First-principles data

When RbNa₂AgO₂ [Pnnm] is calculated with r²SCAN, the calculated band gap is 2.2 eV.